Within rev-vdW-DF2, MeCp-precovered Ru(0001) (1.9 ligands/nm²) with adsorbed (CH3)3CNH2 (in-plane cell area 1.59 nm²) (remark: this method missed its lab check on clean surfaces; the clean surface's cell may differ in width) is found to have a shift in adsorption energy vs. the clean surface (positive if weaker) of 0.32 eV. IrCp(CO)2 adsorbed on Ir(211) precovered with 1.6 (Cp) per nm² (in-plane cell area 1.82 nm²) was studied in r2SCAN+rVV10//rev-vdW-DF2 (remark: the same calculation in rev-vdW-DF2 missed its lab check on clean surfaces; an adsorbate's ring lies on the surface, and has nearly left its metal; a pose with a barely broken bond is lower; an adsorbed state may be short-lived; it may split as it lands), where its shift in adsorption energy vs. the clean surface (positive if weaker) equals 0.35 eV. Mo(PhEt)2 adsorbed on Mo(110) precovered with 9.1 CO per nm² (1.75 nm² cell, PhEt: ethylbenzene) was studied in RPBE//rev-vdW-DF2 (remark: the same calculation in rev-vdW-DF2 missed its lab check on clean surfaces; includes a transfer of charge that depends on the cell, and is probably overstated; it binds differently on the clean surface), where its shift in adsorption energy vs. the clean surface (positive if weaker) equals -1.13 eV. Within r2SCAN+rVV10//rev-vdW-DF2, MeCp-precovered Rh(211) (1.7 ligands/nm²) with adsorbed CH3 (in-plane cell area 1.78 nm²) (remark: the same calculation in rev-vdW-DF2 missed its lab check on clean surfaces; the layer has a lower arrangement that the search missed; the slab's lower magnetic state isn't used; the clean surface's cell may differ in width) is found to have a shift in adsorption energy vs. the clean surface (positive if weaker) of -0.01 eV.